1. a-InGaZnO4 (cooling rate 270 K/ps), Zn atom (bonded to 4 O; 3.82 Å from the defect) at an O vacancy (charge +2; the missing O was bonded to 2 In and 1 Ga; nearest metals In at 2.6 Å, In at 2.6 Å, Zn at 2.8 Å, In at 2.9 Å and Ga at 3.1 Å): r²SCAN (remark: not checked against measurements; a learned potential made the glass; without the cell's charged background, about 0.2 eV higher per unit of positive charge; with the core hole its sign may differ) initial-state contribution to the Zn 1s binding energy shift from the average over Zn atoms in the defect-free film 0.80 eV, Zn 1s BE shift (initial state only, same atom, defective minus pristine) 0.17 eV